Simulation summary

amorphous-phase InGaZnO4, O atom (bonded to 1 In, 1 Ga and 1 Zn at 1.84 to 2.13 Å), undefected host, quenched structure no. 8 / HSE06 on r2SCAN geometries (remark: such values missed their lab check; a learned potential made the glass; the sign means little, as η is near 1) / oxygen-17 quadrupolar coupling C_Q 3.62 MHz